First-principles data

[r2SCAN+rVV10] SiMeCl3 adsorbed on TiN(111), with a full layer of NH in the places of the next N, coverage 1.08 per nm², intact (remark: an idealized termination): deformation energy of the surface = 0.03 eV, adsorbate contribution to the deformation energy = 0.00 eV, interaction energy between the distorted adsorbate and distorted surface = -0.49 eV, E_c^nl contribution to E_ads = -0.34 eV
[ωB97M-V//ωB97X-D3(BJ)] the gas-phase dissociative electron attachment e⁻ + RhCp(chd) → Rh(chd)⁻ + Cp, chd: 1,3-cyclohexadiene (remark: not checked against measurements): thermodynamic threshold energy at 0 K = 4.12 eV
[r2SCAN+rVV10] hydroxylated wurtzite ZnO(0001) with 5.6 bridging OH/nm², reaction O-GaEt2* + H2O → O-GaEt(OH)* + C2H6 (co-reactant's ligand exchange; following O-H* + GaEt3 → O-GaEt2* + C2H6; the grafted Ga is bonded to one O and one OH of the surface), A = 1.08 nm² per surface cell (remark: this method missed its lab check on barriers; a higher saddle may lie on the way; the barrier may be largely the molecule's release from another site; the polar slab has an unscreened field; the saddle covers only a later part of the step): barrier height referenced to the adsorbed state = 1.51 eV, transition-state energy relative to the separated reactants = 0.07 eV, reverse reaction barrier relative to the adsorbed product state = 1.47 eV
[r2SCAN meta-GGA] amorphous In-Ga-Zn oxide (In:Ga:Zn = 2:1:2), O atom (bonded to 3 In and 1 Ga; 3.25 Å from the defect) at an O vacancy holding two H (charge +2; as one H on metal and a hydroxyl; the missing O was bonded to 1 In, 1 Ga and 2 Zn; nearest metals Zn at 1.8 Å, Zn at 2.0 Å, Ga at 2.2 Å, In at 2.9 Å and Zn at 3.3 Å) (remark: not checked against measurements; a learned potential made the glass; without the cell's charged background, about 0.2 eV higher per unit of positive charge; with the core hole its sign may differ): O 1s XPS binding energy shift (initial-state approximation) referenced to the mean of all O sites in the defect-free film = 0.15 eV, initial-state ΔBE(O 1s) vs. the same atom without the defect = 0.29 eV
[DFT-LDA] monoclinic (P21/c) Hf0.5Zr0.5O2 with Ga on 6.25% of the cation sites and compensating vacancies on 1.56% of the O sites, clamped to the polar phase's (111) plane at +3% biaxial strain, in its own lowest orientation, one quasi-random Hf15Zr15Ga2O63 cell (remark: not checked against measurements): smallest pseudocubic lattice constant = 4.928 Å, middle pseudocubic lattice parameter = 5.088 Å, longest pseudocubic axis = 5.270 Å
[r2SCAN meta-GGA] C-doped polar orthorhombic Hf₀.₅Zr₀.₅O₂ (Pca2₁) with C on 3.12% of cation sites, zero external stress, random alloy modelled by one Zr₁₆Hf₁₅CO₆₄ SQS (remark: not checked against measurements): calculated band gap E_g (counting any defect levels) = 4.21 eV
[r2SCAN+rVV10] OSG (SiCOH) with a Si-CH₂-Si to Si-O-Si ratio of 1:3 (Si₃₂C₁₆O₄₈H₃₂ cell), reaction Si-O + H2O → Si-OH + H-O of one molecule with one Si-O bond, one representative site, d(Si–O) = 1.64 Å, ∠Si–O–Si = 131°, attacked Si bound to 2 O + 2 C, leaving O to 2 Si (remark: not checked against measurements; the glass is a bond-switching model): energy of the pre-reaction complex relative to the gas-phase molecule and the bare glass = -0.59 eV
[harmonic transition-state theory on rev-vdW-DF2] Ir(CH₂CHCH₂)(CO)₂* dissociation into Ir(CO)₂* and CH₂CHCH₂* on Ir(111) (remark: this method missed its lab check on barriers): 200 °C forward rate constant, log10(k/s⁻¹) = 4.9, 300 °C forward rate constant, log10(k/s⁻¹) = 6.3, 400 °C forward rate constant, log10(k/s⁻¹) = 7.3, 300 °C reverse rate constant per site at unit coverages, log10(k/s⁻¹) = 5.3
[rev-vdW-DF2] reaction of adsorbed Zn(C₂H₅) with adsorbed H to form adsorbed Zn and adsorbed C₂H₆ on Ru(0001): TS Zn···C distance (bond cleavage) = 2.20 Å, C–H distance in the transition state, forming bond = 1.63 Å, magnitude of the imaginary frequency at the transition state in the rigid-slab approximation = 1140 cm⁻¹, net Bader charge on the adsorbate in the activated complex = 0.23 e, zero-point vibrational energy correction to the forward reaction barrier = -0.08 eV
[DLPNO-CCSD(T)/CBS//B3LYP-D4 plus ωB97M-V/SMD solvation] the aqueous reaction HF + SiH3Cl → HCl + SiH3F, undissociated molecules at 1 mol/L in pure water, no explicit solvent (remark: checked against only a few measurements; the continuum hydrates HF too weakly): Gibbs free energy of reaction at 25 °C = -26.1 kJ mol⁻¹
[PBEsol ΔSCF on r2SCAN+rVV10 geometries] Mo(110), with half a layer of O in threefold hollows (2×1), C atom (bonded to 3 H and C; one of 2 alike) of intact adsorbed acetone, coverage 0.89 per nm² (remark: not checked against measurements): core-level C 1s binding-energy shift (relative to C bonded to 3 H and C in gaseous acetone, after adding the adsorbate-free surface's work function) = -0.69 eV
[DFT (PBEsol)] OH-terminated amorphous HfO₂ (6.7 OH nm⁻²), band of the O-H stretch of hydrogen-bonded OH bonded to Hf (one mode per cell), in-plane cell area of 1.2 nm² (remark: not checked against measurements; one small patch, and a learned potential made the glass; rough, from few k-points): IR intensity per cell summed over both in-plane directions = 440 km/mol
[DD-RSH-CAM] B-Ta₂O₅, sulfur substitutional on oxygen, site 4e (2 × Ta, mean bond length 1.91 Å) (remark: this charge state isn't settled): d_min(S–O), q = +6 = 1.52 Å, magnitude of the S displacement from its lattice site for defect charge +6 = 2.11 Å, d_min(S–Ta), q = 0 = 2.33 Å, magnitude of the S displacement from its lattice site for defect charge 0 = 0.59 Å, d_min(S–Ta), q = -1 = 2.31 Å, magnitude of the S displacement from its lattice site for defect charge -1 = 0.68 Å
[one-shot HSE06 on r2SCAN+rVV10 orbitals and geometries] a free-standing (100) film of 8 cation layers cut from polar orthorhombic (Pca21) ZrO2, polar axis c, with 2 × (O replaced by 2 F) on each face per 26 Å² cell (remark: not checked against measurements; the k-mesh can miss a band edge): electron affinity from the bulk CBM, averaged over both surfaces = 4.52 eV
[HSE06 ΔSCF on r2SCAN+rVV10 geometries] Si₃N₄(0001) (β phase, NH₂: 6.0 nm⁻², NH: 6.0 nm⁻²), C atom (in C2H6ClSi; bonded to 3 H and Si; one of 2 alike) of the adsorbed product of the step N-H* + SiMe3Cl → N-SiMe2Cl* + CH4, areal coverage of 0.67 per square nanometer (remark: its lab check passed, but had no case like this; the product may have lower forms): E_B(C 1s) (adsorbate-free surface E_vac = 0, calibrated to one experimental line) = 288.54 eV
[r2SCAN-D4/SMD//B3LYP-D4] the aqueous cleavage of the Si-N bond of SiF3-N(SiH3)2 (a cluster model of silicon nitride) by HCl, 3 further explicit waters, etchant at 1 mol/L, its parts already together, an alternative to the lowest path found, associative path (remark: this method missed its lab check; ωB97M-V's Si-N barriers are far below those from measured etch rates): Gibbs energy of activation at 25 °C taken as the largest increase from the reactants or any preceding minimum = 49.7 kJ mol⁻¹